{"formula": "β-Al2TiO5", "sg": "Cmcm", "xc": "LAK", "remark": "doubtful: it includes the strain energy of another functional's geometry", "E_f [eV/atom]": -3.3, "experiment": "formation enthalpy -3.4014 eV/atom (298 K)"}
{"formula": "triclinic Y4Hf3O12", "sg": "No. 2", "xc": "r2SCAN", "E_f [eV/atom]": -4.0}
{"formula": "orthorhombic ordered BaRuAs0.5P0.5", "sg": "No. 74", "xc": "PET-OMat-S (machine-learned potential)", "E_f [eV/atom]": -0.7}
{"formula": "cubic WSTe", "sg": "No. 216", "xc": "PBEsol", "E_f [eV/atom]": -0.4}
{"formula": "monoclinic ordered RbKAgAs0.75P0.25", "sg": "No. 8", "xc": "PET-OMAD-S+D3(BJ) (machine-learned potential)", "E_f [eV/atom]": -0.4}
{"formula": "rhombohedral ordered In0.25Ga0.375Al0.375As", "sg": "No. 160", "xc": "PBEsol", "E_f [eV/atom]": -0.3}
{"formula": "orthorhombic Y3CTe", "sg": "No. 63", "xc": "HSE06", "remark": "doubtful: it includes the strain energy of another functional's geometry", "E_f [eV/atom]": -0.9}
{"formula": "Sc2ZrNiCu2AlGa2", "sg": "Amm2", "xc": "LDA", "remark": "doubtful: it includes the strain energy of another functional's geometry", "E_f [eV/atom]": -0.6}
{"formula": "cubic FeRhPdZn", "sg": "No. 216", "xc": "r2SCAN+rVV10", "E_f [eV/atom]": -0.4}
{"formula": "Ru6Co6Cu3Ni", "sg": "Fmm2", "xc": "r2SCAN", "remark": "doubtful", "E_f [eV/atom]": 0.2}
{"formula": "Zn8InGa3Mg4", "sg": "P-1", "xc": "PBEsol", "E_f [eV/atom]": 0.0}
{"formula": "tetragonal Ti2Ru4Ni2AlSi3", "sg": "No. 107", "xc": "PBEsol", "E_f [eV/atom]": -0.7}
{"formula": "tetragonal SrPt4Ga2", "sg": "No. 136", "xc": "optB88-vdW", "remark": "doubtful: it includes the strain energy of another functional's geometry", "E_f [eV/atom]": -0.8}
{"formula": "Mn2GeI6", "sg": "P-31m", "case": "sheet, 1 layer", "xc": "SCAN+rVV10", "remark": "not the ground state; doubtful: it includes the strain energy of another functional's geometry", "E_f [eV/atom]": -0.8}
{"formula": "rhombohedral K2AgNiBr6", "sg": "No. 148", "xc": "r2SCAN", "E_f [eV/atom]": -1.2}
{"formula": "tetragonal LaPdCuSn2", "sg": "No. 129", "xc": "rev-vdW-DF2", "remark": "doubtful: it includes the strain energy of another functional's geometry", "E_f [eV/atom]": -0.6}
{"formula": "GeC7", "sg": "Cm", "xc": "RPA@r2SCAN", "E_f [eV/atom]": 0.7}
{"formula": "cubic Au3TaSe4", "sg": "No. 215", "xc": "PET-OMat-S (machine-learned potential)", "E_f [eV/atom]": -0.3}
{"formula": "monoclinic VAu", "sg": "No. 11", "xc": "MACE-MPA-0 (machine-learned potential)", "remark": "doubtful", "E_f [eV/atom]": 0.0}
{"formula": "hexagonal W3P2N", "sg": "No. 190", "xc": "r2SCAN", "E_f [eV/atom]": -0.1}
{"formula": "Nb3Al2C", "sg": "P4132", "xc": "MS-PBEl", "E_f [eV/atom]": -0.5}
{"formula": "rhombohedral La8GeSe4S3", "sg": "No. 166", "xc": "LDA", "E_f [eV/atom]": -2.0}
{"formula": "cubic ScAuZnAl", "sg": "No. 216", "xc": "PET-MAD-S 1.6 (machine-learned potential)", "E_f [eV/atom]": -0.6}
{"formula": "orthorhombic ordered ZrTe0.5Se0.5", "sg": "No. 38", "xc": "HSE06", "E_f [eV/atom]": -1.2}